First-principles data

- beta-Ga2O3 [C2/m], W on Ga's site, charge +1, spin 1, on the Ga site with 6 O at a mean 2.00 Å, about C1 symmetry: r²SCAN on HSE06 geometries integrated spin density summed over all Ga sites 0.08 electrons, integrated spin density summed over all O sites 0.42 electrons, integrated spin density summed over all W sites 1.49 electrons